DFT results

CuHfP2 [P4/nmm], (101) surface, 9.9 Å film by N12 -> DOS within ~0.2 eV of EF 0.435 states/eV per atom